Calculated properties

* ordered Mg₀.₅Zn₀.₅O (space group No. 26), As-on-Mg substitution, atomically ordered alloy, growth limit most favourable to defect formation, arsenic and magnesium chemical potentials of 0 and -3.64 eV, respectively, measured from the elements: r2SCAN with HSE06 band edges (remark: the host itself is unstable; the chemical potentials are unsure; an unsure finite-size correction; not checked against measurements) formation energy E_f of the defect with charge +3 for a Fermi level at the top of the valence band -4.83 eV
* W(CO)₆(ads) on freestanding ML-WSe₂, not dissociated, surface concentration 0.66E14 cm-2: HSE06-D3//r2SCAN+rVV10 (remark: not checked against measurements) adsorption energy (negative if bound) -0.65 eV
* amorphous In-Ga-O with In:Ga = 1:5, O atom (bonded to 3 Ga; 3.27 Å from the defect) at interstitial H (charge +1; as a hydroxyl; nearest metals Ga at 2.5 Å, In at 2.6 Å, Ga at 2.6 Å, Ga at 2.7 Å and In at 2.8 Å): HSE06 on r2SCAN geometries (remark: such values missed their lab check; a learned potential made the glass) ¹⁷O C_Q 5.08 MHz
* aluminum substituted on an Si site at the coincidence interface of tetragonal MoSi₂(110) with ruthenium(0001), areal solute density 1/1.24 nm⁻², commensurate 7:19 surface cells, θ = 4.2°, ε(Ru) = 1.6%, 1.3%: PBEsol (remark: the same calculation in r2SCAN missed its lab check; an idealized interface, with no sites tried inside the Ru; the conductor would break within itself first) solute-induced change in the work of separation per solute atom in the Rice-Wang model, solute on the Ru side after fracture (negative = embrittling) 0.68 eV